DFT results

With DFT-LDA, we obtain for TiCoPdGa (I-4m2) (remark: doubtful: the average over energy may be far from the value at the Fermi level itself, and can even change the other way) an average DOS within approximately ±0.4 eV of the Fermi level of 0.634 states/eV per atom. Calculations on a V_Co⁰ center in CoCuAl4 (P3m1, no. 156) (24-atom cell) with DFT-LDA yield an average DOS within approximately ±0.4 eV of the Fermi level of 0.466 states/eV per atom, a net spin magnetization integrated over the cell of 0.001 Bohr magnetons and a maximum local spin moment of 0.000 Bohr magnetons.